Computed values

- Fe₃MnV₄ in P4/mmm, no. 123, (001)-oriented surface: r²SCAN surface energy γ 2.74 J m-2
- BiSeY₂ in P6₃/mmc, no. 194, (20-21)-oriented surface: r²SCAN surface energy γ 0.85 J m-2
- CrMn₃TiZr in P6₃mc, no. 186, (11-22)-oriented surface: r²SCAN surface energy γ 1.94 J m-2
- β-diniobium carbide in P-31m, no. 162, (21-31)-oriented surface: r²SCAN surface energy γ 2.99 J m-2
- full-Heusler Co₂SiTi, (331)-oriented surface: r²SCAN surface energy γ 2.66 J m-2
- KLa₅LiMoO₁₈Tc₄ in P1, no. 1, (100)-oriented surface: r²SCAN (remark: may be polar) surface energy γ 1.37 J m-2
- Co₂LiMoN₄ in I-42m, no. 121, (102)-oriented surface: r²SCAN surface energy γ 1.42 J m-2
- naphthalene (C₁₀H₈), (20-1)-oriented surface: r²SCAN+rVV10 surface energy γ 0.12 J m-2
- GeMn₄ in C2/m, no. 12, (001)-oriented surface: r²SCAN surface energy γ 1.29 J m-2
- AuDyPt in P-62m, no. 189, (10-11)-oriented surface: r²SCAN surface energy γ 1.24 J m-2
- Cr₂F₉InO₃W₂ in R32, no. 155, (10-14)-oriented surface: r²SCAN (remark: may be polar) surface energy γ 0.88 J m-2
- Cm₆NiSb₂ in Immm, no. 71, (312)-oriented surface: r²SCAN surface energy γ 0.82 J m-2
- Pt₂ScTh in Fm-3m, no. 225, (110)-oriented surface: r²SCAN surface energy γ 0.81 J m-2
- Mn₈Ti₅ in Cm, no. 8, (112)-oriented surface: r²SCAN surface energy γ 2.13 J m-2
- Cu₃Li₇Na₄SnTe₉ in C222₁, no. 20, (710)-oriented surface: r²SCAN surface energy γ 0.29 J m-2
- hydrophilite (calcium chloride), (210)-oriented surface: r²SCAN surface energy γ 0.30 J m-2
- ordered Mg₀.₁₂₅Hg₀.₈₇₅Te in R3m, no. 160, (11-26)-oriented surface: r²SCAN+rVV10 surface energy γ 0.33 J m-2
- Al₅Os₈Re₂Ta₅ in P4/mmm, no. 123, (100)-oriented surface: r²SCAN surface energy γ 2.91 J m-2
- O₅RuSr₂ in Pnma, no. 62, (100)-oriented surface: r²SCAN surface energy γ 0.69 J m-2
- O3-type sodium chromium disulfide in R-3m, no. 166, (10-17)-oriented surface: r²SCAN surface energy γ 0.63 J m-2
- GeS₃Tl₂ in Cmc2₁, no. 36, (110)-oriented surface: r²SCAN (remark: perhaps lowered by a distortion) surface energy γ 0.14 J m-2
- Fe7Ge in C2/m, (100) surface: r²SCAN+rVV10 surface energy γ 2.70 J m-2
- Heusler Ba₂HgSn, (111)-oriented surface, another cut: r²SCAN+rVV10 surface energy γ 0.57 J m-2
- zirconium oxysulfide in P-62m, no. 189, (10-12)-oriented surface: r²SCAN surface energy γ 0.11 J m-2